Calculated properties

With DFT (r2SCAN), we obtain for SrCaAl4O8 (space group Imm2) a single-crystal elastic constant C44 of 60.1 GPa, a single-crystal elastic constant C55 of 50.4 GPa and a single-crystal elastic constant C66 of 43.7 GPa.